Calculated properties

With optB88-vdW, we obtain for hcp thulium (#194) (remark: 4f moments left out) a spin moment of thulium of 0.00 μ_B. As measured, Tm (P63/mmc) has an ordered moment of 7 μB (hexagonal, for Tm, neutron diffraction).
With r²SCAN, we obtain for rock-salt thulium monotelluride (#225) (4f electrons in the valence) a spin moment of thulium of 1.24 μ_B.